DFT results

At the HSE06 level, tetragonal Tl2SBr5Cl [I4mm] (remark: doubtful: the cell and its end members may not have kept one structure) shows an energy of mixing from Tl2SCl6 and Tl2SBr6 in the Fm-3m structure of 1.717 meV/atom.